Simulation summary

compound  space group  case  functional  remark  ⁹¹Zr quadrupole coupling constant CQ [MHz]
monoclinic O2Zr  P2_1/c, monoclinic  F–F defect pair (F_{O}–F_{O}), charge +1, spin 1/2, on the O site with 3 Zr at a mean 2.09 Å and the O site with 3 Zr at a mean 2.09 Å, about C1 symmetry, nucleus: Zr with 7 O at 2.07 to 2.30 Å, 3.33 Å from the atom with the most spin  DD-PBE0 on HSE06 geometries  not checked against measurements  -21.4